DFT results

Calculations on a substrate-free ZrO2 film with a thickness of 6 cation layers, cut parallel to the (001) plane of the polar Pca21 crystal (polar axis c, 1×2 cell, with 2 × (OH⁻ added on the positive face and H⁺ added on the negative face), doped with 2 Y for Zr and 1 O vacancy per 53 Å² cell, dopants in the outermost cation layer at the polarization's positive face) with r2SCAN+rVV10 (remark: this method missed its lab check; includes a lasting rearrangement of the host; the doped film is only metastable with the dopants in the middle; includes a rearrangement of a face with the dopants in the middle) yield an E_seg (vs. film center, negative = favorable) of -0.174 eV per Y.